DFT results

PdNi2Ga (P4/mmm) (+1.6% biaxial strain in the (110) plane) was studied in HSE06 (remark: doubtful: it relaxed to a cell whose proportions differ from the given one's by over 8%), where its electronic density of states near the Fermi level (within about 0.2 eV) equals 0.256 states/eV per atom, its DOS spin polarization near E_F equals 7.67 %, its maximum site-projected spin moment equals 0.813 μ_B, its strain-induced change in total energy equals 6.081 meV/atom and its mean in-plane stress (negative in compression) equals 4.607 GPa.
orthorhombic VCu2 (Immm) (in the VNi2 lattice) was studied in HSE06, where its electronic density of states near the Fermi level (within about 0.2 eV) equals 0.396 states/eV per atom and its mean magnitude of the group velocity on the Fermi surface equals 4.070 10⁵ m/s.
Within PBEsol, Lu3NbN4 (Cmmm) is found to have an electronic density of states near the Fermi level (within about 0.2 eV) of 0.243 states/eV per atom, a shear modulus (VRH average) of 167.7 GPa, a polycrystalline Young's modulus (Hill) of 402.2 GPa, a Poisson's ratio (Hill) of 0.199, a polycrystalline longitudinal elastic wave velocity v_l of 6.217 km s⁻¹ and a shear sound speed (polycrystalline) of 3.810 km s⁻¹.
Within HSE06, CoAl2 (P-62m) is found to have an electronic density of states near the Fermi level (within about 0.2 eV) of 0.236 states/eV per atom.
Within r2SCAN, tetragonal ordered Hf0.5Ti0.5Ga (P4/mmm) is found to have an electronic density of states near the Fermi level (within about 0.2 eV) of 0.575 states/eV per atom, a mean magnitude of the group velocity on the Fermi surface of 5.477 10⁵ m/s, an unscreened plasma energy averaged over polarisation directions of 5.528 eV, an unscreened plasma energy in the basal plane of 5.862 eV, a Drude ħω_p (c-axis component) of 4.793 eV and a ρ_0λ averaged over transport directions of 9.661 10⁻¹⁶ Ω m².
Within HSE06, tetragonal Hf2Ag (I4/mmm) is found to have an electronic density of states near the Fermi level (within about 0.2 eV) of 0.301 states/eV per atom and a mean magnitude of the group velocity on the Fermi surface of 5.816 10⁵ m/s.
Within r2SCAN, trigonal SrMgAu2Sn2 (P-3m1) is found to have an electronic density of states near the Fermi level (within about 0.2 eV) of 0.331 states/eV per atom.
tetragonal CaTiIr (P4/nmm) was studied in SOGGA11, where its electronic density of states near the Fermi level (within about 0.2 eV) equals 1.224 states/eV per atom.
cubic ZrNiCuAl (F-43m) (-0.75% biaxial strain parallel to (001)) was studied in HSE06, where its electronic density of states near the Fermi level (within about 0.2 eV) equals 0.280 states/eV per atom, its mean magnitude of the group velocity on the Fermi surface equals 5.082 10⁵ m/s, its strain-induced change in total energy equals 0.991 meV/atom and its mean in-plane stress (negative in compression) equals -1.438 GPa.
orthorhombic SrMgZnAl2 (Imm2) was studied in HISS, where its electronic density of states near the Fermi level (within about 0.2 eV) equals 0.346 states/eV per atom.
Within vdW-DF-cx, monoclinic Ga3AlN3As (Pm) (+2.4% biaxial strain parallel to (001)) is found to have an electronic density of states near the Fermi level (within about 0.2 eV) of 0.043 states/eV per atom.
cubic LiScCu4 (F-43m) was studied in r2SCAN, where its electronic density of states near the Fermi level (within about 0.2 eV) equals 0.639 states/eV per atom.
trigonal V2Ta (P-3m1) was studied in LDA, where its electronic density of states near the Fermi level (within about 0.2 eV) equals 1.551 states/eV per atom and its mean magnitude of the group velocity on the Fermi surface equals 3.006 10⁵ m/s.
RhCu2 (P-62m) was studied in HSE06, where its electronic density of states near the Fermi level (within about 0.2 eV) equals 0.427 states/eV per atom, its DOS spin polarization near E_F equals -41.80 % and its maximum site-projected spin moment equals 0.815 μ_B.
hexagonal Ti4N2AsSb (P-6m2) was studied in LAK, where its electronic density of states near the Fermi level (within about 0.2 eV) equals 0.515 states/eV per atom.
Within r2SCAN+D3(BJ), LiSi (P3m1) is found to have an electronic density of states near the Fermi level (within about 0.2 eV) of 0.080 states/eV per atom.
rhombohedral Zr3TaC2N2 (R-3m) (+1.5% biaxial strain parallel to (0001)) was studied in PBEsol, where its electronic density of states near the Fermi level (within about 0.2 eV) equals 0.305 states/eV per atom, its strain-induced change in total energy equals 8.379 meV/atom and its mean in-plane stress (negative in compression) equals 7.542 GPa.
trigonal VSnS2Se2 (P-3m1) (-1% biaxial strain parallel to (0001)) was studied in OFR2, where its electronic density of states near the Fermi level (within about 0.2 eV) equals 0.299 states/eV per atom, its DOS spin polarization near E_F equals 84.22 % and its maximum site-projected spin moment equals 1.294 μ_B.
Within r2SCAN, rhombohedral TaNiSi4 (R-3m) is found to have an electronic density of states near the Fermi level (within about 0.2 eV) of 0.414 states/eV per atom, a shear modulus (VRH average) of 79.04 GPa, a polycrystalline Young's modulus (Hill) of 204.1 GPa, a stiffness matrix element C11 of 236.4 GPa, a stiffness matrix element C12 of 126.4 GPa and a stiffness matrix element C13 of 99.04 GPa.
monoclinic Ca2Mg3Pd2 (C2/m) (+1% biaxial strain parallel to (001)) was studied in HSE06, where its electronic density of states near the Fermi level (within about 0.2 eV) equals 0.408 states/eV per atom, its strain-induced change in total energy equals 0.866 meV/atom and its mean in-plane stress (negative in compression) equals 0.657 GPa.
Within vdW-DF3-opt1, cubic Sc2Rh6B (Fm-3m) (in the Ti2Rh6B lattice) is found to have an electronic density of states near the Fermi level (within about 0.2 eV) of 0.569 states/eV per atom.
cubic PtAg3 (Pm-3m) (+2% strain along [001], no Poisson relaxation) was studied in PBEsol, where its electronic density of states near the Fermi level (within about 0.2 eV) equals 0.342 states/eV per atom, its mean magnitude of the group velocity on the Fermi surface equals 8.404 10⁵ m/s, its strain-induced change in total energy equals 3.581 meV/atom and its uniaxial normal stress (compression negative) equals 3.527 GPa.
Within HISS, rhombohedral Nb3N (R-3c) is found to have an electronic density of states near the Fermi level (within about 0.2 eV) of 0.526 states/eV per atom.
Within MS2, trigonal VTiSiC3 (P3m1) is found to have an electronic density of states near the Fermi level (within about 0.2 eV) of 0.350 states/eV per atom.